First-principles data

compound & symmetry & method & remark & result \\
\hline
Zr₂TiSn & #123 & HSE06 hybrid DFT & - & volume 21 Å³ per atom \\
SrSc₂TiO₆ & #164 & DFT (PBEsol) & without LO-TO splitting & top optical phonon 787 cm⁻¹ \\
TiCu₄Al & #65 & DFT (PBEsol) & without LO-TO splitting & top optical phonon 315 cm⁻¹ \\
TiCuZnIn & #216 & BEEF-vdW & without LO-TO splitting & top optical phonon 194 cm⁻¹ \\